r2SCAN run on orthorhombic Y₂FeNi [Amm2] finished: largest spin magnetic moment in an atom-centered sphere = 2.66 μB
r2SCAN+rVV10 run on orthorhombic Sc₃Bi₂Sb [Immm] finished: V_zz at the Bi nucleus = -1.59 ×10²¹ V/m², η_Q(Bi) = 0.13, abs(C_Q) for Bi = 16.3 MHz, highest-frequency Bi NQR line = 2.71 MHz, V_zz at the Sb nucleus = 1.46 ×10²¹ V/m², η_Q(Sb) = 0.01
r2SCAN run on Ag2In8Ga [C2/m] finished: V_zz at the Ag nucleus = 3.82 ×10²¹ V/m², η_Q(Ag) = 0.32, V_zz at the Ga nucleus = 4.09 ×10²¹ V/m², η_Q(Ga) = 0.36, abs(C_Q) for Ga = 16.9 MHz, highest-frequency Ga NQR line = 8.63 MHz
r2SCAN run on tetragonal Ba₂Ag₄SbAs₃ [P4̄m2] finished: ε_2 at 3 eV excluding the intraband (Drude) term = 13, ε_2 at 5 eV excluding the intraband (Drude) term = 7.3
r2SCAN+rVV10 run on monoclinic K₃Sr₂PaTe₆ [C2/m] finished: average Bader volume of K = 22.8 Å3, average Bader volume of Sr = 20.6 Å3, average Bader volume of Pa = 22.4 Å3, average Bader volume of Te = 53.7 Å3
r2SCAN run on Sr(AsF3)(AsF6)2 [P212121] finished: average Bader volume of Sr = 16.6 Å3, average Bader volume of As = 9.3 Å3, average Bader volume of F = 15.5 Å3
r2SCAN run on Sc5MnCo6 [Immm] finished: formation energy = -0.24 eV per atom
r2SCAN run on monoclinic Ag₂NiCr₂Se₆ [C2/m] finished: density of states at the Fermi energy = 0.14 per eV per atom
r2SCAN run on monoclinic Ho₂Si₄CN₆ [P2₁/c] finished: average Bader volume of Ho = 14.0 Å3, average Bader volume of Si = 3.4 Å3, average Bader volume of C = 17.1 Å3, average Bader volume of N = 15.3 Å3
HSE06 run on monoclinic UAsSe₄ [P2/m] finished: theoretical band gap E_g = 1.48 eV
HSE06 run on MgScRhO4 [Imma] finished: theoretical minimum direct band gap = 2.87 eV, theoretical E_g (with SOC) = 2.88 eV
r2SCAN shifted to the HSE06 gap run on tetragonal Zn₂SiS₄ [I4̄2m] finished: absorption threshold for vertical transitions at α = 1 μm⁻¹ = 4.39 eV, theoretical blueshift of the absorption onset from the bandgap = 0.28 eV, absorption threshold for vertical transitions at α = 10 μm⁻¹ = 4.92 eV, direct optical absorption coefficient α at λ = 589 nm = 0.00 per μm, ideal solar cell efficiency η (thickness L = 0.5 μm, direct absorption) = 0.0 %